When the (103) facet of Li₂U₃O₇(PO₄)₂ in I4₁/amd, tetragonal (outermost layer O, subsurface Li, UO₃ (out of U₂O₅), O, P, O, UO₂ (out of U₂O₅), O, OP and UO₄) is calculated with r2SCAN, the γ_surf is 0.6 J m⁻².